DFT results

Task: estimate the r²SCAN+rVV10 result for a short-circuited RhAl(110)/wurtzite AlN(0001)/RhAl(110) capacitor (8 cation planes thick, CsCl-type RhAl strained to fit the film, abrupt single-domain model, polarized from bottom to top, with one N moved from the film's outermost layer into the electrode at the top interface, one per 83 Å², neutral cell) (remark: not checked against measurements; the electrode is strained by up to 6.4%).
Answer: distance from the vacancy to the nearest Rh atom after relaxation 2.69 Å, distance from the vacancy to the nearest N atom after relaxation 2.97 Å, distance from the vacancy to the nearest Al atom after relaxation 1.74 Å, nearest Rh distance from the moved N, relaxed geometry 2.07 Å and nearest Al distance from the moved N, relaxed geometry 1.88 Å